Task: estimate the r2SCAN+U+rVV10 result for monoclinic CoCl<sub>2</sub>·4H<sub>2</sub>O (P2<sub>1</sub>/c, #14).
Answer: electrons per atom (filled shells, Co 3d) 7.2, band centre from the valence band top (filled shells, Co 3d) -2.19 eV, electrons per atom (filled shells, O 2p) 5.0, band centre from the valence band top (filled shells, O 2p) -4.75 eV, electrons per atom (filled shells, H 1s) 0.4 and band centre from the valence band top (filled shells, H 1s) -7.45 eV